Task: estimate the HSE06-D3(BJ)//r²SCAN+rVV10 result for the reaction YCl3(N2H4)* + N2H4(g) → YCl3(N2H4)2* at a top Y atom (originally bonded to 5 O) on adsorbate-free Y<sub>2</sub>O<sub>3</sub>(111) (bixbyite) (simulation cell with a 1.94 nm² cross-section parallel to the surface) (remark: not checked against measurements; a state may be metastable).
Answer: ΔE<sub>uptake</sub> of the ligand -0.77 eV

Task: estimate the r²SCAN on HSE06 geometries result for a Ga atom occupying a Ge lattice site in rutile germania (charge 0, spin 1/2, about Cs symmetry, nucleus: Ge with 6 O at 1.83 to 1.97 Å, 1.97 Å from the atom with the most spin) (remark: the isotropic part lacks core polarization).
Answer: ⁷³Ge isotropic HF parameter a 7.16 MHz and anisotropic ⁷³Ge hyperfine coupling constant b (A∥ = a + 2b) 0.21 MHz

Task: estimate the PBEsol + harmonic transition-state theory on rescaled r²SCAN geometries and vibrations result for migration of the Ar interstitial in TaN (tantalum mononitride) (P-6m2) (ground state Ar_N with the N atom pushed out, slow direction lying in (001)) (remark: not checked against measurements; the small cell strains the interstitial, raising its energy; a lower, broken-up form of the interstitial isn't counted; the small cell strains the saddle, raising its energy; a lower path may have been missed; most of the impurity would be trapped at vacancies, so a measured diffusivity would be lower; reaching this path from the most stable site may cost more).
Answer: common logarithm of the diffusion constant in m² s⁻¹ at 100 °C -43.9, common logarithm of the diffusion constant in m² s⁻¹ at 400 °C -27.4, common logarithm of the diffusion constant in m² s⁻¹ at 800 °C -19.7, diffusion activation energy Q (from the slope of the Arrhenius plot at 400 °C) 2.75 eV and common logarithm of the diffusion frequency factor D₀ in m²/s at 400 °C -6.8

Task: estimate the HSE06 hybrid DFT result for a N atom occupying an O lattice site next to a N atom occupying an O lattice site in MgO (magnesia) (Fm-3m) (q = +3, S = 1/2, approximately C_2v symmetry).
Answer: net spin magnetization summed over all Mg sites 0.09 electrons, net spin magnetization summed over all N sites 0.84 electrons and net spin magnetization summed over all O sites 0.07 electrons

Q: What does r²SCAN+rVV10 give for O<sub>3</sub> adsorbed on the clean RuO<sub>2</sub>(110) surface (adsorbed as the whole molecule, 0.85 per square nanometre) (remark: the slab's magnetism is unchecked; the slab's magnetism is probably much exaggerated; at best metastable, as a reacted form is lower in r2SCAN+rVV10)?
A: The shortest bond from adsorbate O to surface Ru is 1.94 Å and the largest O-O bond length change upon adsorption is 0.140 Å.

Task: estimate the RPBE on r²SCAN geometries result for vacancy-mediated migration of Os in ZrSi<sub>2</sub> (zirconium disilicide) (Cmcm) (Zr-site substitution with a V_Zr partner, c < a < b setting) (remark: not checked against measurements).
Answer: E<sub>b</sub>(solute–vacancy), with E<sub>b</sub> > 0 for attraction 0.14 eV

Q: What does PBEsol on HSE06 geometries give for a Fe atom occupying a Ga lattice site next to a Zn atom occupying a Ga lattice site in wurtzite gallium(III) nitride (P6<sub>3</sub>mc) (q = 0, S = 2, approximate C1 symmetry)?
A: The net spin magnetization summed over all Fe sites is 3.26 electrons, the net spin magnetization summed over all Ga sites is 0.16 electrons, the net spin magnetization summed over all N sites is 0.57 electrons and the net spin magnetization summed over all Zn sites is 0.00 electrons.

Task: estimate the HSE06-D3(BJ)//r²SCAN+rVV10 result for the reaction Zr* + 4 F* + 3 Hacnac(g) → ZrF(acnac)3(g) + 3 HF(g) (acnac = 4-iminopent-2-en-2-olate) at the added Zr atom (originally bonded to 6 F) on β-ZrF<sub>4</sub>(100) bearing one additional ZrF<sub>4</sub> unit (simulation cell with a 1.54 nm² cross-section parallel to the surface) (remark: r2SCAN+rVV10 missed its lab check on which materials etch).
Answer: energy of the overall reaction per atom removed 2.04 eV

Task: estimate the r²SCAN+rVV10 result for a single W adatom on bare wurtzite ZnO(10-10) (remark: this method missed its lab check on metal adatoms; a lower site may have been missed; one such structure, met by chance).
Answer: E<sub>ads</sub> relative to the isolated atom, incorporated or surface-restructured configuration -5.660 eV

Task: estimate the r2SCAN meta-GGA result for S on O's site next to a vacancy of O in β-Ga2O3 (C2/m) (on the O site with 3 Ga neighbours at a mean 1.91 Å and the O site with 3 Ga neighbours at a mean 1.87 Å, net spin 1 μB at charge +1 and 0 μB at charge 0, in a metastable form at charge +1) (remark: one charge is never the lowest (negative U); such values missed their lab check).
Answer: energy released on relaxing charge state +1 from the equilibrium geometry of charge state 0 to its own 0.93 eV, Huang–Rhys factor in charge state +1, starting from the geometry of charge state 0 33, ħω_eff, charge state q = +1, along the +1/0 configuration coordinate 22 meV, energy released on relaxing charge state 0 from the equilibrium geometry of charge state +1 to its own 1.15 eV, Huang–Rhys factor in charge state 0, starting from the geometry of charge state +1 34 and ħω_eff, charge state q = 0, along the +1/0 configuration coordinate 28 meV

Task: estimate the RPBE//r²SCAN+rVV10 result for the reaction H* + H* → H2(g) (recombinative desorption) at two bonded surface atoms (In-H and As-H) on otherwise adsorbate-free GaAs(110) surface (cell cross-section 1.35 nm² parallel to the surface) (remark: not checked against measurements).
Answer: overall reaction energy, products separated -0.32 eV, reaction energy, final state = products on the surface before desorption -0.26 eV and E<sub>des</sub> of the gaseous product -0.06 eV

Q: What does PW6B95-D3(BJ)//ωB97X-D3(BJ) give for the gas-phase protolysis Cu(P(CH3)3)Cp + HI → Cu(P(CH3)3)I + CpH (remark: the same calculation in ωB97M-V missed its lab check on activation energies)?
A: The enthalpic barrier at 298 K from infinitely separated reactants along the singlet reaction path is 0.8 kJ/mol.

Q: What does r²SCAN molecular dynamics give for one impact of a neutral 25 eV Ar atom on initially bare TiN(100), after adding 8.4 Cl per nm² (incident along the normal, on a line that passes 1.36 Å from Cl 2.2 Å above the top and 1.01 Å from N 0.3 Å below the top, slab at 0 K, depths below the host's highest atom, negative above it) (remark: one trajectory, not a mean)?
A: The E<sub>k</sub>(slab) after 1.2 fs is 0.00 eV, the E<sub>k</sub>(slab) after 7.1 fs is 0.00 eV, the E<sub>k</sub>(slab) after 13 fs is 0.01 eV, the E<sub>k</sub>(slab) after 19.2 fs is 0.27 eV, the E<sub>k</sub>(slab) after 25.9 fs is 2.27 eV and the E<sub>k</sub>(slab) after 33.3 fs is 5.21 eV.

Task: estimate the r2SCAN meta-GGA result for a C interstitial in RhSi (rhodium silicide) (Pnma) (alternative low-energy configuration, C coordinated to 1 Si and 3 Rh, 1.50 Å from the closest Si site of the defect-free lattice).
Answer: smallest ħω of the three localized C modes in a rigid host lattice 60 meV, intermediate ħω of the three localized C modes in a rigid host lattice 66 meV and highest vibrational mode energy ħω of C (host atoms fixed) 96 meV

Q: What does transition-state theory with Eckart tunneling on PBE0-D3(BJ)//ωB97X-D3(BJ) give for the gas-phase oxidative addition WCp2 + H2O → WHCp2(OH) (remark: the same calculation in ωB97M-V missed its lab check on rates; needs a change of spin, so may be far slower; another path, which needs no crossing of spins, may set the rate; may be far slower at low pressure; strong spin-orbit coupling is left out)?
A: The log10 of the high-pressure-limit rate constant (cm³ molecule⁻¹ s⁻¹) for the singlet pathway at 100 °C is -16.9, the log10 of the high-pressure-limit rate constant (cm³ molecule⁻¹ s⁻¹) for the singlet pathway at 200 °C is -16.3, the log10 of the high-pressure-limit rate constant (cm³ molecule⁻¹ s⁻¹) for the singlet pathway at 300 °C is -15.8 and the log10 of the high-pressure-limit rate constant (cm³ molecule⁻¹ s⁻¹) for the singlet pathway at 400 °C is -15.4.

Task: estimate the r2SCAN meta-GGA result for an O atom (bonded to 2 Ga and 1 Zn; 3.46 Å from the defect) at an O vacancy (charge +2; the missing O was bonded to 1 In, 1 Ga and 2 Zn; nearest metals Zn at 1.5 Å, Ga at 2.3 Å, In at 2.4 Å, Ga at 3.2 Å and Zn at 3.3 Å) in underdense amorphous InGaZnO<sub>4</sub> of density 5.53 g/cm³ (remark: not checked against measurements; a learned potential made the glass; without the cell's charged background, about 0.2 eV higher per unit of positive charge; with the core hole its sign may differ).
Answer: initial-state O 1s core-level binding energy shift relative to the O average in the defect-free film -0.09 eV and O 1s binding energy shift in the initial-state approximation, relative to the same atom without the defect -0.18 eV